Calculated properties

crystal & system & functional & remark & distance from the attacked Si to the molecule's Cl [Å] \\
\hline
Si$_{36}$N$_{22}$C$_{28}$H$_{54}$ model of a-SiCN:H at 39 at% H & reaction Si-H + HCl → Si-Cl + H2 of one molecule with one Si-H bond, at one 1.5 Å bond picked for a low product, with the attacked Si bonded to 1 H, 1 N and 2 C, and the leaving H to 1 Si, in the product & r2SCAN+rVV10 & the glass is a bond-switching model & 2.10 \\
porous organosilicate glass (SiCOH) with two methyl groups to three Si (modelled as Si27C18O45H54) & reaction Si-CH3 + HCl → Si-Cl + CH4 of one molecule with one Si-CH3 bond, at one 1.83 Å bond picked as typical, with the attacked Si bonded to 3 O and 1 C, and the leaving C to 3 H and 1 Si at angles of 110°, 110° and 112° to the bond, in the product & r2SCAN+rVV10 & the glass is a bond-switching model & 2.03 \\